Within RPBE ΔSCF on r2SCAN+rVV10 geometries, a C atom (in CH2; bonded to 2 H, and to 3 Mo of the surface) of the adsorbed product of the step Me* → CH2* + H* (earlier: Me is adsorbed alone) on Mo(110) (clean surface) (coverage 0.89 per nm²) (remark: not checked against measurements; the product may have lower forms) is found to have a C 1s binding energy shift relative to C bonded to 4 H in gas-phase CH₄, with the work function of the adsorbate-free surface added of -2.95 eV.
the gas-phase ion-pair formation e⁻ + AlCl(NMe2)2 → AlCl(NMe2)⁺ + NMe2⁻ + e⁻ was studied in r2SCAN-D4//ωB97X-D3(BJ) (remark: not checked against measurements), where its thermodynamic threshold (T = 0 K) equals 10.41 eV.